Computed values

When CaBaSe2 (space group No. 166) is calculated with DFT (PBEsol) (remark: without LO-TO splitting), the maximum zone-center phonon frequency (no LO-TO splitting) is 207 cm⁻¹.